Calculated properties

* TaN (Fm-3m), free-standing [110] nanowire (d = 0.59 nm), 8 atoms/cell, cell formula Ta4N4: r²SCAN share of the bulk's bonds lost in the ideal cut (bonds of up to 2.64 Å) 33 %, share of undercoordinated atoms in the ideal cut 100 %
* PdSi (Pnma), free-standing 0.73 nm diameter [100] nanowire, 16 atoms per repeat, as Pd8Si8: r²SCAN share of the bulk's bonds lost in the ideal cut (bonds of up to 2.93 Å) 31 %, share of undercoordinated atoms in the ideal cut 88 %
* TiSi2 (Fddd), free-standing [001] nanowire (d = 0.43 nm), axes chosen so that a < b < c, 9-atom Ti3Si6 repeat unit: r²SCAN share of the bulk's bonds lost in the ideal cut (bonds of up to 3.06 Å) 60 %, share of undercoordinated atoms in the ideal cut 100 %
* Mo3Al (Pm-3n), free-standing 0.81 nm diameter [110] nanowire, 24 atoms per repeat, as Al6Mo18: r²SCAN share of the bulk's bonds lost in the ideal cut (bonds of up to 3.32 Å) 34 %, share of undercoordinated atoms in the ideal cut 88 %
* RhSi (Pnma), free-standing [100] nanowire (d = 0.94 nm), 28 atoms/cell, cell formula Rh14Si14: r²SCAN share of the bulk's bonds lost in the ideal cut (bonds of up to 2.89 Å) 21 %, share of undercoordinated atoms in the ideal cut 64 %
* ZrSi2 (Cmcm), free-standing [001] nanowire (d = 0.59 nm), 6 atoms/cell, cell formula Zr2Si4: r²SCAN share of the bulk's bonds lost in the ideal cut (bonds of up to 3.27 Å) 38 %, share of undercoordinated atoms in the ideal cut 100 %